DFT results

## LaRh4In6 in I-42m, tetragonal
r2SCAN meta-GGA results
real part of the dielectric function at 633 nm: -3.4
optical dielectric constant (imaginary part, 633 nm): 18

## ordered CdBr1.5Cl0.5 in Pm, monoclinic
r2SCAN+rVV10 results
effective electron mass at 3° to the ab-plane normal: 0.33 m₀
electron effective mass perpendicular to that direction: 0.31 m₀